DFT results

| Compound | Space group | System | Method | Result |
|---|---|---|---|---|
| rhombohedral ordered AlP0.875As0.125 | R3m | +1.5% equibiaxial strain in (0001) | PET-OMAD-S (machine-learned potential) | V/N 21.2 Å³ per atom |
| monoclinic PbGeSiO6 | P2 | - | HSE06@PBE | calculated direct gap E_g,dir 3.366 eV |
| monoclinic Co2NiNb2O8 | C2/c | - | PBE+U | formation enthalpy -2.24 eV/atom |
| hexagonal ordered W0.5Mo0.5Te2 | P-6m2 | -0.8% [1-100] uniaxial strain | rVV10 | softest optical mode frequency at q = 0 (negative if unstable) 21.86 cm-1 |